Calculated properties

Mn2SnOF4 (No. 44) by r2SCAN → D_calc 4.70 g/cm³, decomposition energy (negative if stable) 108 meV/atom, cohesive energy per atom 4.42 eV per atom
La2YNi3Sn3 (No. 12) by r2SCAN → formation enthalpy -0.62 eV per atom
GaCrWO6 (No. 113) by r²SCAN+U (remark: the magnetic order is undecided) → maximum atomic magnetic moment μ_max 2.42 μ_B, saturation magnetization 0.37 T, E(lowest non-FM order) − E(FM) 0.0 meV per magnetic atom
Pb2MgF6 (No. 164) by r²SCAN+rVV10 → net spin moment 0.00 μB/atom
Cr2BS4 (No. 227) by PBE → atomic volume 14.7 Å³ per atom
GdBi3O6 (No. 13) by r2SCAN → formation enthalpy -1.89 eV per atom
CuTcOCl3 (Pmmn) by r²SCAN+rVV10 → D_calc 4.26 g/cm³, decomposition energy (negative if stable) 87 meV/atom, cohesive energy per atom 3.91 eV per atom, total DOS at the Fermi energy 0.35 per eV per atom
VO2 (No. 14), species: O2, start: crystal by r2SCAN (remark: the crystal is unstable) → reaction energy for O2 evolution 3.21 eV per molecule
Cs2Au4SbP (I-4m2) by HSE06 → formation enthalpy -0.41 eV per atom
SmAu4Cd2 (No. 139) by r2SCAN → formation enthalpy -0.55 eV per atom
NaIn4Br5 (No. 63) by r²SCAN+rVV10 → atomic volume 31.7 Å³ per atom
Bi2AlS2Br5 (P-1) by r²SCAN+D4 → formation enthalpy -0.87 eV per atom